When MgSnAsP (Cc) is calculated with r2SCAN+rVV10, the bulk modulus is 60 GPa. When Al4AgPd3La2 (#115) is calculated with DFT-r2SCAN, the bulk modulus is 99 GPa. We ran DFT-r2SCAN on BeNa2SiO4 (#14) and found that its bulk modulus is 94 GPa. When MnMg2CaS4 (#139) is calculated with DFT-r2SCAN, the bulk modulus is 74 GPa. We ran r2SCAN+U on CrMgP4O12 (#15) and found that its bulk modulus is 68 GPa. We ran DFT-r2SCAN on In2RhYb (#63) and found that its bulk modulus is 83 GPa. When Mo5As4 (#87) is calculated with DFT-r2SCAN, the bulk modulus is 162 GPa. We ran DFT-r2SCAN on Ba3La4O9 (R3) and found that its bulk modulus is 94 GPa.